Calculated properties

| Formula | Symmetry | Method | Result |
|---|---|---|---|
| Hf$_3$In$_2$Zr$_3$ | Pmmm | r2SCAN | total DOS at the Fermi energy calculated with SOC 0.74 per eV per atom |
| Rh$_3$Ta$_4$ | P6/mmm | r2SCAN | total DOS at the Fermi energy calculated with SOC 0.64 per eV per atom; atomisation energy per atom including spin-orbit effects 6.96 eV/atom |
| Al$_3$AuY$_2$Zn$_4$ | P$\bar{4}$m2 | r2SCAN | total DOS at the Fermi energy calculated with SOC 0.35 per eV per atom |
| IMgPuSb | R$\bar{3}$m | r2SCAN+rVV10 | total DOS at the Fermi energy calculated with SOC 0.57 per eV per atom |
| Ga$_6$HfV$_5$ | Cmmm | r2SCAN | total DOS at the Fermi energy calculated with SOC 0.40 per eV per atom |
| As$_3$La$_8$PtTe$_4$ | R$\bar{3}$m | r2SCAN+rVV10 | total DOS at the Fermi energy calculated with SOC 0.41 per eV per atom |
| Pa$_7$Te | Fm$\bar{3}$m | r2SCAN | total DOS at the Fermi energy calculated with SOC 1.40 per eV per atom |
| Ir$_2$La$_3$PtZn$_3$ | P$\bar{6}$2m | r2SCAN | total DOS at the Fermi energy calculated with SOC 0.54 per eV per atom; atomisation energy per atom including spin-orbit effects 4.51 eV/atom |
| BiMnPt$_5$ | P4/mmm | r2SCAN | total DOS at the Fermi energy calculated with SOC 0.47 per eV per atom |
| PoSb$_2$Se$_2$ | R3m | r2SCAN+rVV10 | total DOS at the Fermi energy calculated with SOC 0.004 per eV per atom |
| Cu$_3$Sn | Pm$\bar{3}$m | r2SCAN | total DOS at the Fermi energy calculated with SOC 0.27 per eV per atom |
| Rh$_5$WZr$_6$ | Immm | r2SCAN | total DOS at the Fermi energy calculated with SOC 0.72 per eV per atom; atomisation energy per atom including spin-orbit effects 6.29 eV/atom |